Simulation summary

α-cristobalite SiO2(101) with 4.9 single silanols per nm², band of the Hf-O stretch of OH bonded to Hf (mixed with the motion of the slab's own bonds; Hf-O stretch of O bonded to Hf and Si; 2 modes per cell) at the reacting site after the step O-Hf(C5H5)2Cl* + H2O → O-Hf(C5H5)2(OH)* + HCl (earlier: HfCp2Cl2 binds at O-H and loses Cl as HCl), 1.6 nm² cell
functional: PBEsol
remark: not checked against measurements; another conformer than in r2SCAN+rVV10; the product may have lower forms; less sure, as it couples to atoms that were held
surface-normal component of the infrared intensity per cell: 5.6 km/mol

hydroxylated monoclinic HfO2(-111), with 2.3 terminal OH and 2.3 bridging OH per nm², band of the bend of OH bonded to Hf and Mo (mixed with the Hf-O stretch of OH bonded to Hf and Mo; the lower in wavenumber of 2 such; one mode per cell) at the reacting site after the step O-MoF5* + H2O → O-MoF4(OH)* + HF (earlier: MoF6 binds at O-H and loses F as HF), 1.3 nm² cell
functional: PBEsol
remark: not checked against measurements; other bonds also changed, which the equation doesn't show; the product may have lower forms; less sure, as it couples to atoms that were held
surface-normal component of the infrared intensity per cell: 0.1 km/mol

bare Ir(111), band of the antisymmetric C-H stretch of CH3 bonded to C (4 modes per cell) at the reacting site after the step ZnEt* → Zn* + Et* (earlier: ZnEt2 dissociates at its bond to Et), 1.0 nm² cell
functional: r2SCAN+rVV10
remark: not checked against measurements; noisy force constants; the product may have lower forms
surface-normal component of the infrared intensity per cell: 35 km/mol

(2×2)-O/Ru(0001), 0.25 ML in hcp hollow sites, band of the rock of CH3 bonded to C (mixed with the twist of CH2 bonded to C and Zn; the 3rd highest in wavenumber of 4 such; 3 modes per cell) at the reacting site after the step ZnEt2 → ZnEt* + Et*, 1.0 nm² supercell
functional: PBEsol
remark: not checked against measurements; the product may have lower forms
surface-normal component of the infrared intensity per cell: 2.8 km/mol